DFT results

## dissociative ionization of gaseous PO by electron impact to give P + O⁺ + 2 e⁻
ωB97M-V//ωB97X-D3(BJ) results
remark: not checked against measurements; unsure, as CCSD(T) disagrees
thermochemical threshold at 0 K: 20.02 eV

## the gas-phase dissociative ionization e⁻ + SiH3Ph → SiH2Ph⁺ + H + 2 e⁻
r2SCAN-D4//ωB97X-D3(BJ) results
remark: not checked against measurements
thermochemical threshold at 0 K: 10.51 eV

## the gas-phase dissociative electron attachment e⁻ + SnFBr3 → SnBr3⁻ + F
CCSD(T)//ωB97X-D3(BJ) results
remark: not checked against measurements
thermochemical threshold at 0 K: 0.56 eV

## dissociative attachment process e + BeBr2 → Br⁻ + BeBr in the gas phase
r2SCAN-D4//ωB97X-D3(BJ) results
remark: not checked against measurements
thermochemical threshold at 0 K: 1.41 eV